We ran r²SCAN+rVV10 on Ca₉Sn₃O₂ (space group P3̄m1, trigonal) and found that its elongation of the equilibrium shape is 1, its flatness of the equilibrium shape is 1, its share of the equilibrium shape on its main form of face is 36 %, its mean surface energy of the equilibrium shape is 0.953 J/m², its formation energy of a 5 nm particle is -1.284 eV per atom and its sphericity of the equilibrium shape is 0.95.
We ran r2SCAN on Y₃Si₆N₁₁ (space group P4bm, tetragonal) and found that its elongation of the equilibrium shape is 1.
When Hf₇N₈ (space group P1̄, triclinic) is calculated with r2SCAN, the elongation of the equilibrium shape is 1.01, the flatness of the equilibrium shape is 1.046, the share of the equilibrium shape on its main form of face is 31 %, the mean surface energy of the equilibrium shape is 1.63 J/m², the formation energy of a 5 nm particle is -1.728 eV per atom and the sphericity of the equilibrium shape is 0.83.
When Ba2ZnSb2 (space group Ibam) is calculated with r²SCAN+rVV10, the elongation of the equilibrium shape is 1.15, the flatness of the equilibrium shape is 1.22, the share of the equilibrium shape on its main form of face is 31 %, the mean surface energy of the equilibrium shape is 0.55 J/m², the formation energy of a 5 nm particle is -0.914 eV per atom and the sphericity of the equilibrium shape is 0.903.
We ran r2SCAN on ZrNbO4 (space group C2/m) and found that its elongation of the equilibrium shape is 1.158, its flatness of the equilibrium shape is 1.05, its share of the equilibrium shape on its main form of face is 30 %, its mean surface energy of the equilibrium shape is 0.96 J/m², its formation energy of a 5 nm particle is -3.045 eV per atom and its sphericity of the equilibrium shape is 0.89.
When Ti2MoIn (space group P4/mmm) is calculated with r2SCAN, the elongation of the equilibrium shape is 1, the flatness of the equilibrium shape is 1.2, the share of the equilibrium shape on its main form of face is 23.4 %, the mean surface energy of the equilibrium shape is 2.01 J/m², the formation energy of a 5 nm particle is -0.016 eV per atom and the sphericity of the equilibrium shape is 0.95.
When chalcopyrite-type zinc silicon phosphide is calculated with r²SCAN+rVV10, the elongation of the equilibrium shape is 1.03, the flatness of the equilibrium shape is 1, the share of the equilibrium shape on its main form of face is 48 %, the mean surface energy of the equilibrium shape is 1.18 J/m², the formation energy of a 5 nm particle is -0.219 eV per atom and the sphericity of the equilibrium shape is 0.94.
When ScTi₄N₅ (space group I4/m, tetragonal) is calculated with r2SCAN, the elongation of the equilibrium shape is 1, the flatness of the equilibrium shape is 1.01, the mean surface energy of the equilibrium shape is 1.455 J/m², the formation energy of a 5 nm particle is -1.844 eV per atom and the sphericity of the equilibrium shape is 0.81.
When YAg2 (space group I4/mmm) is calculated with r2SCAN, the elongation of the equilibrium shape is 1.15, the flatness of the equilibrium shape is 1, the share of the equilibrium shape on its main form of face is 29 %, the mean surface energy of the equilibrium shape is 1.17 J/m², the formation energy of a 5 nm particle is -0.116 eV per atom and the sphericity of the equilibrium shape is 0.94.
We ran r²SCAN+rVV10 on Li₁₅Ba₂Al₂ (space group R3̄m, rhombohedral) and found that its elongation of the equilibrium shape is 1.08, its flatness of the equilibrium shape is 1, its share of the equilibrium shape on its main form of face is 25 %, its mean surface energy of the equilibrium shape is 0.53 J/m², its formation energy of a 5 nm particle is 0.070 eV per atom and its sphericity of the equilibrium shape is 0.97.
We ran r2SCAN on Hf₅PdSb₃ (space group P6₃/mcm, hexagonal) and found that its elongation of the equilibrium shape is 1.17, its flatness of the equilibrium shape is 1, its share of the equilibrium shape on its main form of face is 53 %, its mean surface energy of the equilibrium shape is 1.288 J/m², its formation energy of a 5 nm particle is -0.398 eV per atom and its sphericity of the equilibrium shape is 0.94.
We ran r2SCAN on pentatitanium trisilicide (Ti₅Si₃) (space group P6₃/mcm, hexagonal) and found that its elongation of the equilibrium shape is 1, its flatness of the equilibrium shape is 1.15, its share of the equilibrium shape on its main form of face is 33 %, its mean surface energy of the equilibrium shape is 2.266 J/m², its formation energy of a 5 nm particle is -0.533 eV per atom and its sphericity of the equilibrium shape is 0.97.
We ran r²SCAN+rVV10 on ScZr2Bi (space group Cmcm) and found that its elongation of the equilibrium shape is 1, its flatness of the equilibrium shape is 1.505, its share of the equilibrium shape on its main form of face is 38 %, its mean surface energy of the equilibrium shape is 1.30 J/m², its formation energy of a 5 nm particle is -0.207 eV per atom and its sphericity of the equilibrium shape is 0.90.
When YZnSn₂ (space group P4/nmm, tetragonal) is calculated with r²SCAN+rVV10, the elongation of the equilibrium shape is 1.06, the flatness of the equilibrium shape is 1, the share of the equilibrium shape on its main form of face is 34 %, the mean surface energy of the equilibrium shape is 1.01 J/m², the formation energy of a 5 nm particle is -0.337 eV per atom and the sphericity of the equilibrium shape is 0.95.
When TaMoN (space group P4/nmm) is calculated with r2SCAN, the elongation of the equilibrium shape is 1, the flatness of the equilibrium shape is 1.74, the share of the equilibrium shape on its main form of face is 47 %, the mean surface energy of the equilibrium shape is 2.097 J/m², the formation energy of a 5 nm particle is -0.649 eV per atom and the sphericity of the equilibrium shape is 0.82.
When Fe5Co6Ge (space group Immm) is calculated with r2SCAN, the elongation of the equilibrium shape is 1.04, the flatness of the equilibrium shape is 1.04, the mean surface energy of the equilibrium shape is 2.48 J/m², the formation energy of a 5 nm particle is 0.015 eV per atom and the sphericity of the equilibrium shape is 0.95.
When Sc2Mg2Ti (space group I4/mmm) is calculated with r2SCAN, the elongation of the equilibrium shape is 1, the flatness of the equilibrium shape is 1.36, the share of the equilibrium shape on its main form of face is 33 %, the mean surface energy of the equilibrium shape is 1.069 J/m², the formation energy of a 5 nm particle is 0.180 eV per atom and the sphericity of the equilibrium shape is 0.91.
We ran r²SCAN+rVV10 on Sc₅SbSe₅ (space group C2/m, monoclinic) and found that its elongation of the equilibrium shape is 1.03, its flatness of the equilibrium shape is 1.14, its share of the equilibrium shape on its main form of face is 36 %, its mean surface energy of the equilibrium shape is 0.625 J/m², its formation energy of a 5 nm particle is -1.647 eV per atom and its sphericity of the equilibrium shape is 0.81.
We ran r²SCAN+rVV10 on Y3BiTe2 (space group Immm) and found that its elongation of the equilibrium shape is 1.02, its flatness of the equilibrium shape is 1.01, its mean surface energy of the equilibrium shape is 0.58 J/m², its formation energy of a 5 nm particle is -1.268 eV per atom and its sphericity of the equilibrium shape is 0.81.
When LiNi₃Si (space group Cmcm, orthorhombic) is calculated with r2SCAN, the elongation of the equilibrium shape is 1, the flatness of the equilibrium shape is 1.02, the mean surface energy of the equilibrium shape is 1.64 J/m², the formation energy of a 5 nm particle is -0.224 eV per atom and the sphericity of the equilibrium shape is 0.94.
We ran r²SCAN+rVV10 on Nb₃Rh₇ (space group C2/m, monoclinic) and found that its elongation of the equilibrium shape is 1.04, its flatness of the equilibrium shape is 1.03, its share of the equilibrium shape on its main form of face is 24 %, its mean surface energy of the equilibrium shape is 2.888 J/m², its formation energy of a 5 nm particle is -0.206 eV per atom and its sphericity of the equilibrium shape is 0.95.
When GaSn2Sb (space group I-42d) is calculated with r²SCAN+rVV10, the elongation of the equilibrium shape is 1, the flatness of the equilibrium shape is 1.017, the mean surface energy of the equilibrium shape is 0.65 J/m², the formation energy of a 5 nm particle is 0.145 eV per atom and the sphericity of the equilibrium shape is 0.94.
When Dy₅Bi₄Te (space group I4/m, tetragonal) is calculated with r²SCAN+rVV10, the elongation of the equilibrium shape is 1, the flatness of the equilibrium shape is 1.001, the mean surface energy of the equilibrium shape is 0.68 J/m², the formation energy of a 5 nm particle is -1.046 eV per atom and the sphericity of the equilibrium shape is 0.81.
When BaNb₄O₁₁ (space group P6₃22, hexagonal) is calculated with r2SCAN, the elongation of the equilibrium shape is 1.206, the flatness of the equilibrium shape is 1, the mean surface energy of the equilibrium shape is 0.89 J/m², the formation energy of a 5 nm particle is -2.904 eV per atom and the sphericity of the equilibrium shape is 0.97.